Cu at the Σ11 (332)[1-10] symmetric tilt grain boundary in bcc Mo, substituting for Mo, 1.07 solute atoms per nm²; LAK + Landauer transport (remark: the same calculation in r2SCAN missed its lab check on pure metals' clean boundaries; may not be converged); impurity-induced excess boundary resistance (resistance × area): -0.090 fΩ m²; specific resistance: 0.867 fΩ m²; mean reflection coefficient for electrons: 50.1 %; Landauer G/A: 0.5776 ×10¹⁵ S/m²
Cl in the Σ = 5 (210) symmetric tilt boundary of fcc Cu, tilt axis [001], substituting for Cu, 3.5 solute atoms per nm²; r2SCAN + Landauer transport (remark: this method missed its lab check on pure metals' clean boundaries; the solute changed the boundary's structure; may not be converged); impurity-induced excess boundary resistance (resistance × area): 0.636 fΩ m²; specific resistance: 0.778 fΩ m²; mean reflection coefficient for electrons: 47.4 %; Landauer G/A: 0.6095 ×10¹⁵ S/m²